PBEsol (partly with r²SCAN force constants) + T-matrix and Boltzmann transport gives Pt at the C position in 4H-SiC in P6₃mc, hexagonal (4H, C(k) site, neutral charge state, defect concentration 1×10²⁰ cm⁻³) (remark: the same calculation in r2SCAN missed its lab check; from a small supercell, whose images affect the defect strongly) an average phonon-defect relaxation rate 1/τ at 2 THz, mass mismatch only of 6.2 ns⁻¹, an average phonon-defect relaxation rate 1/τ at 3 THz, mass mismatch only of 99 ns⁻¹, an average phonon-defect relaxation rate 1/τ at 4 THz, mass mismatch only of 820 ns⁻¹, an average phonon-defect relaxation rate 1/τ at 6 THz, mass mismatch only of 110 ns⁻¹, an average phonon-defect relaxation rate 1/τ at 8 THz, mass mismatch only of 59 ns⁻¹ and an average phonon-defect relaxation rate 1/τ at 12 THz, mass mismatch only of 87 ns⁻¹.